amorphous indium gallium zinc oxide with an atomic ratio of In:Ga:Zn = 1:4:1, O atom (bonded to 1 In and 2 Ga at 1.83 to 2.14 Å) (the 2nd highest in coupling of 3 such), defect-free, quenched sample 2 by DFT (r2SCAN) (remark: such values missed their lab check; a learned potential made the glass) => quadrupole coupling C_Q of ¹⁷O 6.25 MHz, field-gradient asymmetry η 0.37
amorphous form of InGaZnO4, O atom (bonded to 1 In and 3 Zn; 2.89 Å from the defect) at interstitial H (charge -1; as H on metal; nearest metals Zn at 1.7 Å, Zn at 1.7 Å, Ga at 2.8 Å, Zn at 3.4 Å and Ga at 3.5 Å) by DFT (r2SCAN) (remark: such values missed their lab check; a learned potential made the glass; usually not the lowest form at this charge; includes a lasting rearrangement of the glass) => quadrupole coupling C_Q of ¹⁷O -2.29 MHz, field-gradient asymmetry η 0.31
amorphous Ga-Zn-O with Ga:Zn = 2:1, O atom (bonded to 3 Ga at 1.84 to 1.95 Å), defect-free, quenched sample 1 by LAK on r2SCAN geometries (remark: such values missed their lab check; a learned potential made the glass) => quadrupole coupling C_Q of ¹⁷O 4.59 MHz